Calculated properties

The point defect V_Li^0 in Heusler GeLiPd2 (32-atom cell, from the pure elements) was studied in r2SCAN, where its energy of formation equals 1.24 eV.

The (11-20) facet of F4KY (space group R-3m) (5.9 Å film) was studied in PBEsol, where its electron affinity (EA) equals 1.54 eV.

Within PBE, Y2InGaAl2N6 (space group P1) is found to have a crystallographic density D_x of 5.005 g/cc, a mean nearest-neighbour distance of 1.999 Å, a length of lattice vector a of 5.348 Å, a lattice constant b of 5.966 Å, a cell length c of 5.980 Å and an average distance between Ga and its 4 nearest neighbours of 1.961 Å.

Within LAK, a slab model of the (110) surface of HgSe (about 9 Å thick) is found to have an ionization potential (IP) of 5.49 eV.

Within PBE, the (110) facet of H6LiNaSi (space group F-43m) (7.5 Å film) is found to have a surface energy σ of 0.33 J/m^2.

K3B2Ta3O12 (space group P-62m) was studied in r2SCAN, where its E_f equals -2.89 eV atom⁻¹.

Within WC, Hf substituting for Nb in NbMoB4 (space group P6/mmm) (1 in 4) is found to have a DOS near E_F (about ±0.4 eV) of 0.373 states/eV per atom.

Within PBEsol, the (10-11) facet of rhombohedral Sb (18.0 Å film) (remark: doubtful: it includes the strain energy of another functional's geometry) is found to have a surface energy σ of 0.52 J/m^2.

The (11-20) facet of AsNi2Sb (space group P-6m2) (9.4 Å film) was studied in LDA, where its DOS near E_F (about ±0.2 eV) equals 0.632 states/eV per atom.

Within PET-MAD-S 1.6 (machine-learned potential), the (11-20) facet of WC-type NNb (8.9 Å film) is found to have a surface energy σ of 3.30 J/m^2.

Within PBE, Ge5Si (space group P3m1) is found to have an E_f of 0.02 eV atom⁻¹.

Within RPBE, the (010) surface of In2GaAsSb2 (space group Imm2) (20.2 Å film) is found to have an ionization potential (IP) of 4.33 eV.

The (0001) surface of hexagonal diamond Sn (space group P63/mmc) (15.2 Å film, hydrogen-capped) was studied in PBEsol, where its work function φ equals 4.41 eV.

Within PET-OMat-S (machine-learned potential), the (100) surface of SnSi2Ge3 (space group I-4m2) (4.1 Å film, hydrogen-capped) is found to have a surface energy referenced to the bulk and molecular H2 of 0.186 J/m^2.

CdMgSSe (space group P3m1) was studied in r2SCAN, where its length of lattice vector a equals 4.173 Å, its cell length c equals 6.816 Å, its crystallographic density D_x equals 4.003 g/cc, its mean nearest-neighbour distance equals 2.531 Å and its shortest interatomic distance equals 2.498 Å.

Within PBEsol, C2HfSi (space group P6_3mc) is found to have a CBM effective mass of 0.31 m₀.

Within LDA, the point defect V_Se^0 (site 2 of 4) in MoSe4Ta (space group Cm) (36-atom cell, from the pure elements) (remark: doubtful: it includes the strain energy of another functional's geometry) is found to have an energy of formation of 3.09 eV.

The (10-10) facet of GeNi2 (space group P6_3/mmc) (7.0 Å film) was studied in PBE, where its work function φ equals 4.75 eV.

Within r2SCAN, Bi2CdO6 (space group Pmn2_1) is found to have a crystallographic density D_x of 8.100 g/cc, a mean nearest-neighbour distance of 2.119 Å, a length of lattice vector a of 8.007 Å, a lattice constant b of 5.785 Å, a cell length c of 5.544 Å and an average distance between Cd and its 6 nearest neighbours of 2.334 Å.

The (11-20) facet of As2CaCd2 (space group P-3m1) (8.9 Å film) was studied in PBE, where its surface energy σ equals 0.59 J/m^2.

Within HSE06@PBE, O2Si (space group C222_1) is found to have a theoretical band-gap energy of 7.54 eV. In the lab, O2Si (amorphous, fused silica) shows a band gap of 8.9 eV.

Within MACE-MPA-0+D3(BJ) (machine-learned potential), the (110) surface of Li2O (space group Fm-3m) (13.1 Å film) is found to have a surface energy σ of 1.42 J/m^2.

Within PBEsol, the (11-20) facet of MoNaO2 (space group R-3m) (7.1 Å film) is found to have a surface energy σ of 1.29 J/m^2.

BrClK2 (space group P4/mmm) was studied in PET-MAD-S 1.6 (machine-learned potential), where its E_mix (ref. KCl and KBr, both Fm-3m) equals 11.59 meV/atom.